Computed values

| compound | space group | system | method | remark | result |
|---|---|---|---|---|---|
| AgIrO$_3$ | P$\bar{1}$ | - | r²SCAN | - | electric field gradient V$_{zz}$ at Ir -5.23 ×10²¹ V/m²; EFG asymmetry (Ir) 0.08; size of the Ir NMR quadrupolar coupling C$_Q$ 103 MHz; highest zero-field quadrupole resonance frequency of the Ir nuclei 51.6 MHz |
| molybdenite (molybdenum disulfide) | P6$_3$/mmc | B$_{Mo}$ | HSE | further charges may be stable | acceptor level (0/1-) above E$_v$ 0.31 eV; acceptor level (0/1-) below E$_c$ 1.03 eV |
| NiAl(110) on W2C(101) (ζ-Fe2N structure) | - | - | r2SCAN+rVV10 | - | equilibrium contact angle 35 deg |
| ordered Mg$_{0.8}$Cd$_{0.2}$S | P3m1 | conduction-band electrons | HSE06 + spin-orbit coupling | - | thermoelectric power at 900 K and a carrier density of 1e+18 cm⁻³ -451 μV/K; thermoelectric power at 900 K and a carrier density of 1e+19 cm⁻³ -253 μV/K; thermoelectric power at 900 K and a carrier density of 1e+20 cm⁻³ -74 μV/K |
| FeNi5Pt2 | I4/mmm | - | r²SCAN | - | electric field gradient V$_{zz}$ at Fe -0.01 ×10²¹ V/m²; electric field gradient V$_{zz}$ at Pt 9.12 ×10²¹ V/m²; EFG asymmetry (Pt) 0.00 |
| potassium hexachlorostannate (K$_2$SnCl$_6$) | P2$_1$/c | conduction-band electrons | HSE06 + spin-orbit coupling | - | thermoelectric power at 600 K and a carrier density of 1e+21 cm⁻³ -41 μV/K |
| La2Ir4CuAs3 | P-4m2 | - | r²SCAN | - | EFG asymmetry (La) 0.62 |
| Li$_2$VI$_4$ | Cmmm | - | r2SCAN + spin-orbit coupling | - | V orbital moment for magnetization along the c axis 0.019 Bohr magnetons |